Computed values

Si (elemental silicon), boron on a lattice site next to tellurium on a lattice site, charge 0, spin 1/2, about Cs symmetry, nucleus: Si with 4 Si at 2.35 to 2.36 Å, 5.78 Å from the atom with the most spin, mean of 4 alike by DD-PBE0 on HSE06 geometries (remark: the cell is far too small for this state; sensitive to the k-mesh; the isotropic part lacks core polarization) → isotropic hyperfine interaction with the ²⁹Si nucleus -18.6 MHz, axial component b of the ²⁹Si hyperfine tensor (A∥ = a + 2b) -0.26 MHz
4H-carborundum (#186), substitutional chlorine impurity at the carbon site next to a substitutional nitrogen impurity at the carbon site, 4H polytype, charge -1, spin 1/2, on the hexagonal site of C and the hexagonal site of C, about C1 symmetry, nucleus: Si with 4 C at 1.88 to 1.90 Å, 2.68 Å from the atom with the most spin by PBEsol on HSE06 geometries (remark: the isotropic part lacks core polarization) → isotropic hyperfine interaction with the ²⁹Si nucleus -19.8 MHz, axial component b of the ²⁹Si hyperfine tensor (A∥ = a + 2b) -1.65 MHz